Computed values

[r2SCAN+rVV10] Cu₂Rb₃Ge₂Cl₁₃ (Cm): density = 3.32 g/cm³, energy above competing phases = 40 meV/atom, cohesive energy = 3.18 eV/atom
[r2SCAN+rVV10] Tl2Lu3AsSe4 (R-3m): density = 8.28 g/cm³, energy above competing phases = 2 meV/atom, cohesive energy = 4.79 eV/atom
[r²SCAN] GaCuPt (Pnma): density = 13.21 g/cm³, cohesive energy = 4.58 eV/atom, states at Fermi level = 0.30 per eV per atom
[r²SCAN] CoMn₃N (Pm3̄m): density = 6.55 g/cm³, cohesive energy = 4.14 eV/atom, states at Fermi level = 0.41 per eV per atom